DFT results

one-shot HSE06 on r²SCAN+rVV10 orbitals and geometries gives bulk zinc blende (F-43m) ZnO (remark: not checked against measurements) an energy above the bulk wurtzite phase (P63mc) of 22.6 meV per cation.